Ag₅Pb₂O₆ in P3̄1m, Sb_Pb center, 1 in 4 by r²SCAN (remark: doubtful) → substitution energy E_sub -2.12 eV
Ba₂HfZrO₆ in P4/mmm, Cl_O center (next to 2 Hf), 1 in 18 by PBEsol → substitution energy E_sub 4.44 eV
LaAlO₃ in Imma, Sn_Al center, 1 in 8 by optB86b-vdW (remark: doubtful: it includes the strain energy of another functional's geometry) → substitution energy E_sub 7.51 eV
Co₃NiSi₄ in R3, Cu_Ni center, 1 in 4 by PBEsol → substitution energy E_sub 1.48 eV
Mg₂BeCd₂Te₅ in Cm, As_Te center (site 3 of 5), 1 in 15 by PBEsol (remark: doubtful: it includes the strain energy of another functional's geometry) → substitution energy E_sub 1.59 eV
Li₂Cr₃TeO₈ in R3̄m, In_Cr center, 1 in 6 by PBEsol → substitution energy E_sub 1.42 eV
YSc2N3 in Cmcm, Ge substituting for N (next to 5 Sc and 1 Y), 1 in 12 by PBE → substitution energy E_sub 5.36 eV
B₃BiAsSb in P3m1, Si_As center, 1 in 4 by PBEsol+D3(BJ) (remark: doubtful: it includes the strain energy of another functional's geometry) → substitution energy E_sub 0.04 eV
MoSi2-type FeAl2 in I4/mmm, Sn substituting for Al, 1 in 18 by PBEsol → substitution energy E_sub 1.50 eV
2H-SnS₂, Sb_Sn center, 1 in 9 by r2SCAN+rVV10 (remark: doubtful: it includes the strain energy of another functional's geometry) → substitution energy E_sub 1.31 eV
LuVS₄ in I4₁/amd, Hf_V center, 1 in 6 by AM05 (remark: doubtful: it includes the strain energy of another functional's geometry) → substitution energy E_sub -0.40 eV
GeSi5 in P3m1, Sb substituting for Ge (site 2 of 2), 1 in 6 by PBEsol (remark: doubtful: it includes the strain energy of another functional's geometry) → substitution energy E_sub 1.09 eV
Mo₂SSeTe₂ in P3m1, Ta_Mo center (next to 3 S and 3 Te), 1 in 8 by MACE-MPA-0 (machine-learned potential) (remark: doubtful: it includes the strain energy of another functional's geometry) → substitution energy E_sub -0.18 eV
Cd₂SSe in P3m1, As_Se center, 1 in 9 by PBEsol → substitution energy E_sub 2.05 eV
Ir₄SiGe₃ in R3, Sb_Si center, 1 in 4 by PBEsol → substitution energy E_sub 1.72 eV
PdZnAl₄ in I222, In_Zn center, under -1.2% of biaxial strain in the (100) plane, 1 in 4 by PBE → substitution energy E_sub 1.38 eV
WS₂, As_S center in a sheet, 1 in 24 by LDA (remark: doubtful: it includes the strain energy of another functional's geometry) → substitution energy E_sub 2.60 eV
LaNiSi in I41md, Co substituting for Ni, under -1.5% of biaxial strain in the (001) plane (on the ordered crystal's own axes), 1 in 10 by r2SCAN+rVV10 (remark: doubtful: it includes the strain energy of another functional's geometry) → substitution energy E_sub 0.73 eV
Zr₂TaC₂N in I4/mmm, Sn_Zr center, 1 in 10 by PET-OMat-S (machine-learned potential) → substitution energy E_sub 5.78 eV
Cs₂Nb₂I₃Br₃ in Amm2, Cl_I center (5-fold site), 1 in 9 by MACE-MPA-0+D3(BJ) (machine-learned potential) → substitution energy E_sub -0.67 eV
Li2TaNbO6 in R3, Mg substituting for Li (site 2 of 2), 1 in 8 by LAK (remark: doubtful: it includes the strain energy of another functional's geometry) → substitution energy E_sub 0.30 eV
In2Ga2P3As in R3m, Si substituting for P (next to 3 Ga and 1 In), 1 in 12 by PET-OMAD-S (machine-learned potential) → substitution energy E_sub 1.23 eV
BeTe in F-43m, Se substituting for Te, 1 in 16 by r²SCAN → substitution energy E_sub -0.72 eV
TaWMoP3 in P3m1, Zr substituting for Ta, 1 in 4 by PET-OMAD-S (machine-learned potential) → substitution energy E_sub -0.64 eV